## cubic perovskite KNiF3 in Pm-3m, O substituting for F, 16.7% O
HSE06 results
remark: not the ground state; doubtful
calculated largest spacing between adjacent energy levels near the Fermi level: 1.928 eV
lab value: undoped KNiF3 (cubic perovskite, Pm-3m): band gap = 6.2 eV (approximate value)

## (010) B27 TiSi surface, t_film = 5.5 Å
r2SCAN results
WF: 4.13 eV

## NaCrSe₂ (sodium chromium selenide) in R-3m, #166, (11-20) face, t_film = 3.8 Å
LDA results
WF: 4.31 eV

## PbSn₄SeTe₄ in I4mm, #107
PBE results
lowest zone-centre optic mode frequency (negative when imaginary): -68.55 cm^-1